DFT results

Formula, Symmetry, System, Method, Remark, Result
monoclinic ZrO₂, "P2₁/c, No. 14", "Cl_{O}–Nb_{Zr} pair, in its lowest form at each charge", HSE06, the supercell may bias an open shell's anisotropy; not checked against measurements, "ΔE_form at ε_vol = -1.5% (hydrostatic), q = +1, E_F at VBM 16 meV; ΔE_form at ε_vol = +1.5% (hydrostatic), q = +1, E_F at VBM -69 meV; formation enthalpy change of the defect in charge state +1 with -2% equibiaxial strain in the (001) plane, Fermi energy at the valence-band edge 353 meV; formation enthalpy change of the defect in charge state +1 with +2% equibiaxial strain in the (001) plane, Fermi energy at the valence-band edge -368 meV; formation energy change ΔE_form at the VBM for defect charge +1 (uniaxial stress ∥ [100], -1% strain) -27 meV; formation energy change ΔE_form at the VBM for defect charge +1 (uniaxial stress ∥ [100], +1% strain) 15 meV"
Ru, "P6₃/mmc, No. 194", "Al-B pair (Al on Ru's site and interstitial B), 96-site supercell, 3.56 Å apart, sharing 2 host neighbours, B beside 6 Ru", r²SCAN, -, V_rel(pair) − ΣV_rel(isolated defects) -0.1 Å3; maximum displacement d_max of the host atoms 0.13 Å; Bader charge on Al 2.00 e; shortest aluminum-ruthenium distance 2.65 Å; distance of the aluminum atom from its nominal lattice position 0.01 Å; Bader charge on B -0.04 e
amorphous SiO2 with 4.1 F per nm², -, "etch step (*O)SiF3 + CF3(g) → *OCF3 + SiF3(g) (CF3• breaking the last Si-O back bond, from the O side; once the site has reacted with 1 HF), at a site where one Si atom starts bonded to F at 1.56, F at 1.56, F at 1.57, O at 1.60 Å, 1.45 nm² cell", rev-vdW-DF2//r2SCAN+rVV10, "r2SCAN+rVV10 missed its lab check on barriers; includes a rearrangement after desorption; one patch of a glass that a learned potential made; one site of one small amorphous model; semilocal DFT tends to lower or remove radicals' barriers; the surface is metastable, as it has a lower form", "overall activation energy with desorption included, taken as the largest climb from any state to a later one 2.09 eV"
β-Si3N4, P63/m, "O on N's site next to a vacancy of N, on the N site with 3 Si neighbours at a mean 1.73 Å and the N site with 3 Si neighbours at a mean 1.74 Å, net spin 0 μB at charge 0 and 1 μB at charge -1, in a metastable form at charge 0", r²SCAN, -, "mass-weighted atomic displacement between the relaxed 0 and -1 charge states 2.88 amu^½ Å; largest atom displacement on changing charge state, 0/-1 0.45 Å"
hexagonal GaN, -, "Li_{Ga}–Beᵢ pair, charge +1, spin 1/2, about Cs symmetry", DD-PBE0 on HSE06 geometries, -, total spin-up minus spin-down population of the Be atoms 0.00 electrons; total spin-up minus spin-down population of the Ga atoms -0.01 electrons; total spin-up minus spin-down population of the Li atoms 0.03 electrons; total spin-up minus spin-down population of the N atoms 0.98 electrons
Ti-doped rutile GeO₂ (P42/mnm) with 4.17% of the Ge sites substituted (1.5×10²¹ cm⁻³), -, "periodic array of neutral dopants, at the undoped r2SCAN lattice, no spin-orbit coupling", LAK on r2SCAN geometries, not checked against measurements, Ē_d − E_V of the lowest Ti d level in the CB 3.54 eV; low-energy edge of the lowest titanium d level in the conduction band above the valence-band edge 3.45 eV; top of the lowest Ti d level in the conduction band above the valence band edge 3.63 eV; filling of the lowest titanium d level in the conduction band 0.0 %; share on Ti of the lowest Ti d level in the conduction band 85 %
Zr(C₆H₅O₇)(H₂O)₅⁺ (aq), -, "square antiprismatic, singlet, ligand bound by 1 alcohol O and 2 carboxyl O, protonated at carboxyl O; ligand, in any protonation state: citrate", B3LYP-D4/C-PCM with no outer waters, -, O-H bond distance (most positive H) 0.971 Å; zero-point vibrational energy 637.4 kJ mol⁻¹; zirconium coordination number (CN) 8
amorphous InGaZnO₄ slab bearing 6.9 OH per square nanometer of surface, -, "band of the antisymmetric Si-O stretch of O bonded to Ga and Si (one mode per cell) at the reacting site after the step O-H* + O-Si(SiCl3)Cl2* → (O)2Si(SiCl3)Cl* + HCl (earlier: Si2Cl6 binds at O-H and loses Cl as HCl; SiCl3 = trichlorosilyl), 1.2 nm² cell", GGA-PBEsol, "not checked against measurements; one small patch, and a learned potential made the glass; another conformer than in r2SCAN+rVV10; a dipole slope is far from the other methods'; the product may have lower forms; rough, from few k-points", "I_IR per cell (in-plane, x + y) 350 km/mol"
GaSb, "F4̄3m, No. 216", "under a constant hydrostatic tension of 2 GPa, in tension along [111], other stresses relaxed, stress and strain counted from the hydrostatic state", GGA-PBEsol, -, true tensile stress at 1% strain 0.84 GPa; true tensile stress at 2.5% strain 2.06 GPa; true tensile stress at 5% strain 3.86 GPa; true tensile stress at 7.5% strain 5.37 GPa; true tensile stress at 10% strain 6.56 GPa; true tensile stress at 12.5% strain 7.30 GPa
Ir(hfac)(CO)₂(ads) → Ir(hfac)(CO)(ads) + CO(ads) on Ir(211) bearing 7.7 O atoms per square nanometre, -, "1.82 nm² cell, hfac: hexafluoroacetylacetonate", harmonic transition-state theory on optB88-vdW//rev-vdW-DF2, "the same calculation in rev-vdW-DF2 missed its lab check on clean surfaces' barriers; the barrier may be far too high, as the path may not begin at the reactant's lowest pose; may be too fast, as any rise to the separated fragments isn't counted", "log₁₀ of the forward rate constant k_f (s⁻¹) at 200 °C 3.9; log₁₀ of the forward rate constant k_f (s⁻¹) at 300 °C 5.6; log₁₀ of the forward rate constant k_f (s⁻¹) at 400 °C 6.8; log10 of the reactive sticking probability at 300 °C, assuming no blocking by the layer -0.1"
"Te-substituted AlSb (F-43m, 1.56% Te occupancy on the Sb site, 2.7×10²⁰ cm⁻³)", -, "periodic array of neutral dopants, at the undoped r2SCAN+rVV10 lattice, no spin-orbit coupling", TASK on r2SCAN geometries, not checked against measurements, free-electron count per dopant 1
Co, "P6₃/mmc, No. 194", "under a constant hydrostatic tension of 2 GPa, in shear on (0001) along [1-100], other stresses relaxed, stress and strain counted from the hydrostatic state", GGA-PBEsol, -, net magnetisation per cell of 2 atoms at 0% shear deformation 3.16 μ_B; net magnetisation per cell of 2 atoms at 1.4% shear deformation 3.16 μ_B; net magnetisation per cell of 2 atoms at 3.5% shear deformation 3.16 μ_B; net magnetisation per cell of 2 atoms at 7% shear deformation 3.17 μ_B; net magnetisation per cell of 2 atoms at 8.8% shear deformation 3.18 μ_B; net magnetisation per cell of 2 atoms at 9.3% shear deformation 3.18 μ_B
"aminated monoclinic HfO2(001), with 3.8 bridging NH2 and 3.8 bridging OH per nm²", -, "O atom (bonded to N and Hf of the surface) of adsorbed atomic O, coverage 0.95 per nm²", PBEsol ΔSCF on r2SCAN+rVV10 geometries, "its lab check passed, but had no case like this; the surface is metastable, as it has a lower form; at best metastable, as a reacted form is lower; a bond of the surface opens", "O 1s binding energy (referenced to the vacuum level of the adsorbate-free surface, calibrated to one measured line) 535.83 eV; E_B(O 1s) − E_B(substrate O 1s) 1.02 eV"
the aqueous cleavage of the Ge-O bond of GeF3-OSiH3 (a cluster model of SiGe's oxide) by acid hydrolysis with H3O⁺, -, "3 further explicit waters, etchant at 1 mol/L, an alternative to the lowest path found, associative path", r2SCAN-D4/SMD//B3LYP-D4, "this method missed its lab check; rough, as a constrained structure stands in for a saddle; the vibrations don't confirm a saddle", ΔG‡ at 25 °C (maximum rise in G from the reactants or any prior minimum) 50.0 kJ mol⁻¹
amorphous InZnO_x (In/Zn = 2/1), -, "In atom (bonded to 5 O; 3.07 Å from the defect) at interstitial H (charge -1; as H on metal; nearest metals Zn at 1.6 Å, Zn at 1.8 Å, Zn at 2.9 Å, In at 2.9 Å and In at 3.1 Å)", r²SCAN, "such values missed their lab check, which had only other elements; a learned potential made the glass; usually not the lowest form at this charge", ¹¹⁵In C_Q -238 MHz; asymmetry η_Q of the quadrupole coupling tensor 0.48
amorphous GaZnO_x (Ga/Zn = 1/2), -, "O atom (of a hydroxyl; neighbours Ga at 1.88 Å (which has 4 O), Zn at 1.98 Å (4 O); H at 1.037 Å; 1.04 Å from the defect) at interstitial H (charge +1; as a hydroxyl; nearest metals Ga at 2.3 Å, Zn at 2.4 Å, Ga at 2.4 Å, Ga at 2.6 Å and Zn at 2.7 Å), 1 eV broadening, energy scale calibrated to ZnO's measured peak", r2SCAN with a full core hole, not checked against measurements; a learned potential made the glass, oxygen K-edge photoabsorption cross section at peak 1 of 3 1.01 Mb; σ_abs at O K-edge peak 2 of 3 1.33 Mb; oxygen K-edge X-ray absorption cross section at peak 3 of 3 0.40 Mb
amorphous GaZnO_x (Ga/Zn = 1/1), -, "O atom (bonded to 1 Ga and 2 Zn; 3.40 Å from the defect) at an O vacancy (charge 0; the missing O was bonded to 2 Ga and 1 Zn; nearest metals Ga at 1.5 Å, Ga at 1.6 Å, Zn at 2.3 Å, Zn at 3.3 Å and Ga at 3.6 Å)", HSE06 on r2SCAN geometries, "such values missed their lab check; a learned potential made the glass; the sign means little, as η is near 1", ¹⁷O quadrupole coupling constant (C_Q) 4.62 MHz
substitutional B at the Si site near the interface between SiO₂ and the polar faces of 4H-SiC, -, "1.5 Å into the amorphous SiO2 from interface 2, the C face, (000-1), of 4H-SiC against SiO2, at a site bonded to 1 C + 3 O", HSE06, one site in one model; this method missed its lab check, "effective electron correlation energy, U_eff, of the defect in charge state 0 0.86 eV"
amorphous InGaO_x (In/Ga = 2/1), -, "H atom (of a hydroxyl; nearest O at 0.981 and 1.99 Å; its O has In at 2.19 Å (which has 6 O), In at 2.23 Å (6 O), Ga at 2.24 Å (6 O)) at interstitial H (charge -1; as a hydroxyl; nearest metals Ga at 2.6 Å, In at 2.7 Å, In at 2.7 Å, In at 2.8 Å and Ga at 3.0 Å)", HSE06 on r2SCAN geometries, "such values missed their lab check, which had only other elements; a learned potential made the glass; it may ionize in a larger cell; metals trap two of the electrons, and in HSE06 such forms are almost never as stable as charge +1", ²H C_Q 0.250 MHz; asymmetry η_Q of the quadrupole coupling tensor 0.04
wurtzite ZnO with Cd on 8.33% of the cation sites, -, "(0001) film at +1% biaxial strain, one quasi-random Zn44Cd4O48 cell, uniform polarization reversal through the layered hexagonal structure", r2SCAN+rVV10, -, saddle-point volume per cation site 22.44 Å3; c/a (TS) 1.456; theoretical E_g (at the transition state) 1.2 eV
non-crystalline HfO₂ confined between the (001) faces of two Ti₃AlC electrodes, -, O atom (bonded to 1 Ti at 2.00 Å and 2 Hf at 2.00 to 2.04 Å; 4.1 Å from the defect's centre; 2.0 Å into the amorphous HfO2 from the electrode's outer plane) at a C vacancy (2.0 Å into the electrode from the electrode's outer plane) in a stack, PBEsol ΔSCF on r2SCAN geometries, atoms' shifts narrowly missed their lab check; one small model of the interface; the stack's own moments are left out, O 1s core-level shift relative to the same atom in the defect-free structure -0.01 eV; initial-state contribution to the O 1s core-level shift relative to the same atom without the defect 0.03 eV; final-state (screening) contribution to the O 1s binding energy shift relative to the same atom in the defect-free structure -0.04 eV
interstitial Si near the interface of SiO2 on Si3N4, -, "2.3 Å into the amorphous Si3N4 from interface 1, bonded to 2 N at charge +2, bonded to 1 N + 3 Si at charge -2, Fermi level at the VBM of amorphous Si3N4, against Si", HSE06, one site in one model; its rebonding leaves an atom further out short of a bond; not converged with the cell's size; not checked against measurements, defect formation energy in charge state +2 -0.81 eV
HCOO/Rh(111) with 1.9 EtCp nm⁻² preadsorbed, -, 1.57 nm² cell, r2SCAN+rVV10//rev-vdW-DF2, the same calculation in rev-vdW-DF2 missed its lab check on clean surfaces; the slab's lower magnetic state isn't used; the clean surface's cell may differ in width, coverage-induced change in adsorption energy from the clean surface (positive if weaker) -0.03 eV
P21/c HfO₂ co-doped with 3.12% Sc on the cation sublattice and 1.56% H on the anion sublattice, -, "stress-free, one quasi-random Hf31ScO63H cell", GGA-PBEsol, not checked against measurements, total energy difference with respect to the polar Pca2_1 polymorph -62.5 meV per formula unit